DFT results

## Ra3Si6O12N2 [P-3, No. 147]
DFT (r2SCAN) results
E_above_hull: 0.0 meV per atom
E_coh per atom: 6.21 eV/atom
ρ: 5.35 g/cm3
ΔEf with SOC: -2.899 eV/atom

## CaNi5Ge2 [Immm, No. 71]
DFT (r2SCAN) results
calculated band gap Eg: 0.00 eV